| formula | symmetry | system | functional | remark | result |
|---|---|---|---|---|---|
| MgZn7Se8 | F-43m | Si on Se's site, an ordered alloy, on the 16e site with 4 Zn neighbours at a mean 2.47 Å | DD-RSH-CAM | - | distance from the Si atom to its nearest neighbour, Zn (charge -1) 2.36 Å; displacement of the Si atom from the lattice site (charge -1) 0.09 Å; distance from the Si atom to its nearest neighbour, Zn (charge -2) 2.32 Å; displacement of the Si atom from the lattice site (charge -2) 0.02 Å |
| Mg3CdTe4 | P-43m | interstitial K atom, ordered alloy, chemical potentials referenced to the elemental phases | rev-vdW-DF2 with HSE06 band edges | a lower state may be missing; not checked against measurements | formation energy with Fermi level in mid gap -0.12 eV; most stable charge with Fermi level in mid gap 1 e |
| GaAl7N8 | Cm | C at the Al position, atomically ordered alloy, substitution at the 4b Wyckoff site, 4 neighbouring N atoms, average site–N distance 1.89 Å | r2SCAN with HSE06 band edges | a charge may not be stable; this method missed its lab check | lowest stable charge -3 e |
| a-InGaO (In:Ga = 2:1) | - | O atom (bonded to 3 In and 1 Ga; 3.87 Å from the defect) at interstitial H (charge +1; as a hydroxyl; nearest metals In at 2.5 Å, In at 2.5 Å, In at 2.8 Å, In at 3.0 Å and In at 3.1 Å) | r²SCAN | not checked against measurements; a learned potential made the glass; without the cell's charged background, about 0.2 eV higher per unit of positive charge; with the core hole its sign may differ | initial-state O 1s binding-energy shift (relative to its element's mean in the defect-free film) 0.64 eV; initial-state O 1s binding-energy shift (relative to the same atom without the defect) 0.09 eV |
| wurtzite Al0.67Sc0.33N with Mg on 8.33% of the cation sites and Si on 8.33% of the cation sites | - | stress-free, one quasi-random Al24Sc16Si4Mg4N48 cell, uniform polarization reversal through the layered hexagonal structure | r²SCAN | not checked against measurements | switching barrier 102.1 meV per formula unit; energy of the reversed state relative to the start, with the dopants left in place 4.7 meV per formula unit; spontaneous polarization (half the charge switched along c) 111.1 μC/cm² |
| (100)-oriented Si slab with a 2×1 reconstruction and every dimer atom singly terminated by F | - | one impact of a neutral 25 eV F atom, normal incidence, aimed 0.1 Å from the highest Si atom, on a line passing 0.59 Å from an F 1.5 Å above the top and 0.10 Å from an Si at the top, slab at 0 K, at the moment of greatest force on the projectile | r²SCAN | not checked against measurements; one trajectory, not a mean | potential energy (relative to the slab at rest and the projectile far away) 7.18 eV |
| BN | F-43m | recoiling N atom, bonded to 4 B, 184-atom cell at 0 K, kicked along [0.17 -1 0.01], 48° from pointing at a bonded neighbour, on a line that passes 0.6 Å from the N atom 3.6 Å ahead, one trajectory after a recoil of 29.7 eV | HSE06 on r2SCAN geometries | not checked against measurements | potential energy over the perfect crystal's (at the trajectory's highest frame) 26.18 eV |
| a-InGaZnO (In:Ga:Zn = 2:1:3) | - | O atom (bonded to 1 In, 1 Ga and 2 Zn; 3.02 Å from the defect) at an O vacancy with two H 3.6 and 3.9 Å away (charge +2; as one H on metal and a hydroxyl; the missing O was bonded to 1 In and 3 Zn; the metals nearest to the vacant site are Zn at 1.7 Å, Zn at 2.2 Å, Zn at 2.2 Å, In at 2.5 Å and Zn at 3.0 Å) | r²SCAN | not checked against measurements; a learned potential made the glass; without the cell's charged background, about 0.2 eV higher per unit of positive charge; with the core hole its sign may differ | initial-state O 1s binding-energy shift (relative to its element's mean in the defect-free film) 0.59 eV; initial-state O 1s binding-energy shift (relative to the same atom without the defect) 0.11 eV |
| bare θ-TaN(0001), ending in Ta | - | ordered monolayer of the phosphonic acid C12H27O3P (R-PO(OH)2 → RPO3H* + ½ H2, R = dodecyl), 4.48 molecules per nm², 1 per cell | optB88-vdW on rev-vdW-DF2 geometries | not checked against measurements; the uncoated surface has a lower, rebuilt form | reaction energy per molecule (from the uncoated surface and the gas, negative if favourable) -4.60 eV |
| Rh(CO) adsorbed on Si-terminated MnP-type RhSi(011) (axes b < a < c) precovered with 2.5 Cl per nm² | - | surface cell area 1.58 nm² | rev-vdW-DF2 | this method missed its lab check on clean surfaces | formation energy (against Rh(s), CH4(g), H2O(g) and H2(g)) 1.27 eV; change in adsorption energy from the clean surface (positive if weaker) -0.06 eV |
| the fourth intermediate in the aqueous cleavage of the Si-O bond of SiF3-OGa(OH)2(H2O) (a cluster model of a silicate of Ga) by F⁻ | - | 3 further explicit waters, etchant at 1 mol/L, associative path; at this point: adduct | ωB97M-V/SMD//B3LYP-D4 | - | Si-O Wiberg bond order (bond to the leaving group) 0.41; intrinsic atomic orbital charge on the central Si 1.98 e; intrinsic atomic orbital charge on the leaving O -0.81 e |
| F segregant at the N-terminated Ir(111)/WC-type TaN(0001) coincidence interface | - | solute coverage 1 atom per 1.02 nm², 16:13 coincidence cell, 13.9° rotation, TaN strained 2.7% and 2.7% | r²SCAN | this method missed its lab check; an idealized interface, with no sites tried inside the TaN; the fracture surfaces are metastable; the host has moments that may be an artifact | Rice-Wang change in the work of separation per solute atom (negative if embrittling) (solute on the Ir fracture surface) -1.09 eV; change in the work of separation per area (solute on the Ir fracture surface) -0.17 J/m² |
| monolayer WSe2 capped with amorphous HfO2 | - | O atom (bonded to 3 Hf at 2.03 to 2.24 Å; 2.1 Å from the defect's centre; 1.3 Å into the amorphous HfO2 from the interface) at an O vacancy (charge 0; 1.5 Å into the amorphous HfO2 from the interface) in a stack | HSE06 ΔSCF on HSE06+D3(BJ) geometries | atoms' shifts narrowly missed their lab check; one small model of the interface | core-level O 1s binding-energy shift (relative to the mean line inside the amorphous HfO2 without the defect) -0.72 eV |
| α-alumina | R-3c | complex of Ge at the Al position and Zr at the Al position, charge +1, spin 1/2, about C3 symmetry, nucleus: Al with 6 O at 1.82 to 2.03 Å, 3.76 Å from the atom with the most spin, mean of 3 alike | HSE06 | this charge is never the stable one | quadrupole coupling eQVzz/h of ²⁷Al 3.77 MHz; field-gradient asymmetry η 0.88; net spin on the atom (in its Voronoi cell) 0.003 electrons; net s spin on the atom (in its PAW sphere) 0.001 electrons; net p spin on the atom (in its PAW sphere) 0.001 electrons; net d spin on the atom (in its PAW sphere) 0.001 electrons |
| diffusion of the pair of substitutional Ti and a vacancy on Al sites along the Σ3 (112)[1-10] symmetric tilt grain boundary in L12 Al3Sc | - | - | PBEsol | not checked against measurements; not relaxed in its magnetic state | segregation energy from the same defect in bulk Al3Sc (negative if bound) -1.41 eV |
| Mn at the Σ13 (510)[001] symmetric tilt grain boundary in bcc Mo | - | one solute atom per 0.76 nm² | r²SCAN | this method missed its lab check | segregation energy from a substitutional site in bulk Mo (negative if bound) (most stable site) -0.41 eV |
| rocksalt magnesium oxide | - | complex of Ga at the Mg position and an interstitial H atom, charge 0, atom: O with 5 Mg at 1.92 to 2.18 Å, 2.0 Å from the defect | HSE06 ΔSCF on r2SCAN geometries | such values missed their lab check | core-level O 1s binding-energy shift (relative to the perfect crystal) -1.02 eV |
| clean (111) surface of iridium | - | band of the symmetric Si-C stretch of CH3 bonded to Si (one mode per cell) at the reacting site after the step SiHMe3 → SiMe3* + H*, cell area 1.0 nm² | r2SCAN+rVV10 | such values missed their lab check in r2SCAN+rVV10; the product may have lower forms | harmonic wavenumber 620 cm-1; harmonic wavenumber with D in place of H 556 cm-1 |
| one carbon atom introduced into the amorphous Ti42C17N41 structure | - | in one cell, at the highest saddle of the easiest endless path, with nearby atoms N 1.37, Ti 2.12, Ti 2.16, Ti 2.68 Å away | r²SCAN | a learned potential made the glass | Bader charge of C 0.01 e; rough partial volume of C 2.1 Å³; largest displacement of a host atom (one of C) 0.26 Å |
| gaseous ZrI | - | name: zirconium monoiodide | binary-encounter-Bethe (BEB) theory on Hartree-Fock orbitals with an ωB97M-V threshold | not checked against measurements; a ground state's spin is unsure | total electron-impact ionization cross section at 8 eV 0.910 Å²; total electron-impact ionization cross section at 10 eV 2.22 Å²; total electron-impact ionization cross section at 12 eV 4.17 Å²; total electron-impact ionization cross section at 15 eV 6.76 Å²; total electron-impact ionization cross section at 20 eV 9.58 Å² |
| dissociative ionization of gaseous Mn(SiH3)(CO)4 to Mn(SiH3)(CO)3⁺ + CO + 2e⁻ by electron impact | - | - | B2GP-PLYP-D3(BJ)//ωB97X-D3(BJ) | not checked against measurements; a ground state's spin is unsure | thermochemical threshold energy at 0 K 9.97 eV |
| SiC (silicon carbide) | F-43m | Si-site In at the Si core of the 90° Lomer dislocation, Burgers vector 1/2⟨110⟩, line along ⟨110⟩, glide plane (001), core structure: 5/7 ring, one defect per 12.3 Å of line | r²SCAN | the crystal between the cell's cores is strongly sheared | distance from In to its nearest atom (at the core, charge -1) 2.19 Å; Löwdin charge of In (at the core, charge -1) 0.64 e; distance of its best site from the core's centre (charge -1) 1.8 Å; excess Voronoi volume of its best site in the clean core (charge -1) 14.5 % |
| a-GaZnO (Ga:Zn = 2:1) | - | Zn atom (bonded to 4 O; 3.51 Å from the defect) at interstitial H (charge -1; as H on metal; nearest metals Ga at 1.5 Å, Ga at 3.3 Å, Zn at 3.3 Å, Ga at 3.3 Å and Ga at 3.4 Å) | HSE06 on r2SCAN geometries | such values missed their lab check; a learned potential made the glass; usually not the lowest form at this charge; includes a lasting rearrangement of the glass | quadrupole coupling C_Q of ⁶⁷Zn 30.9 MHz |
| a-InGaZnO (In:Ga:Zn = 1:1:2) | - | O atom (neighbours Zn at 1.89 Å (which has 4 O), Zn at 1.96 Å (4 O), In at 2.14 Å (5 O); 2.31 Å from the defect) at an O vacancy (charge +2; the missing O was bonded to 2 In and 2 Zn; nearest metals Zn at 2.3 Å, In at 2.3 Å, In at 2.3 Å, Zn at 2.8 Å and Zn at 3.2 Å) | LAK on r2SCAN geometries | such values missed their lab check; a learned potential made the glass | quadrupole coupling C_Q of ¹⁷O 3.18 MHz; field-gradient asymmetry η 0.27 |
| aqueous reaction in which a water molecule, assisted by H3PO4, cleaves the Si-H bond of SiH3-H | - | 3 extra explicit H2O, [etchant] = 1 M, direct route, no adduct | DLPNO-CCSD(T)/CBS//B3LYP-D4 plus ωB97M-V/SMD solvation | this method missed its lab check | Gibbs energy barrier at 25 °C (largest rise from the reactants or any minimum reached first) 142.7 kJ/mol; log10 of the Eyring rate per bond in s⁻¹ (25 °C, 1 mol/L of etchant) -12.2 |
| a-InGaO (In:Ga = 1:2) | - | O atom (bonded to 1 In and 2 Ga; 2.90 Å from the defect) (the lower in coupling of 2 such) at an O vacancy holding two H (charge 0; as two H on metals; the missing O was bonded to 2 In and 1 Ga; nearest metals Ga at 1.9 Å, Ga at 2.7 Å, In at 2.9 Å, Ga at 3.2 Å and In at 3.3 Å) | LAK on r2SCAN geometries | such values missed their lab check; a learned potential made the glass | quadrupole coupling C_Q of ¹⁷O 4.19 MHz |
| RuO(OH) adsorbed on Al/Ru-terminated RuAl(110) | - | - | RPBE//rev-vdW-DF2 | the same calculation in rev-vdW-DF2 missed its lab check | formation energy (against Ru(s), H2O(g) and H2(g)) 0.99 eV |
| intermediate minimum on the potential energy surface for the gas-phase ligand exchange GaH(CH3)2 + BH3 → GaH2(CH3) + BH2CH3 | - | spin singlet, original and newly formed bonds coexisting | PW6B95-D3(BJ)//ωB97X-D3(BJ) | not checked against measurements | enthalpy at 298 K relative to the separated reactants -116.0 kJ/mol |
| reaction Rh(acac)3* → Rh(acac)2* + acac* on Rh(111) predosed with 3.2 C2H5 per nm² | - | 1.57 nm² cell, acac: acetylacetonate | RPBE//rev-vdW-DF2 | DFT didn't follow the whole path; the reactant is unbound in this method, so this means little | activation barrier from the adsorbed reactant 1.55 eV |
| the reactant complex of the gas-phase protolysis SiH3N(CH3)2 + CH3C(O)OH → SiH3OC(CH3)(O) + HN(CH3)2 | - | singlet | PW6B95-D3(BJ)//ωB97X-D3(BJ) | not checked against measurements | enthalpy at 298 K relative to the separated reactants -32.4 kJ/mol |
| a Si vacancy with added 3 H near the interface of Si3N4 on Si(001) | - | 3.8 Å into the Si from interface 1 | r²SCAN | one site in one model; the defect moves or rebonds away from this site; includes a wider rearrangement of the stack; the carrier is trapped on other atoms nearby; not checked against measurements | binding energy (positive if bound) relative to 3 separate atoms of interstitial H 8.5 Å into the Si (Fermi level at the VBM of Si) 4.93 eV |
| substitutional La at the Ti site in an amorphous HfO2 stack between TiN(001) electrodes | - | interface #1, 0.7 Å from the electrode's outermost atomic layer, first shell of 5 N and 1 O, 8.6×10¹³/cm² | LAK | one site in one model | Bader charge of the La atom 1.93 e |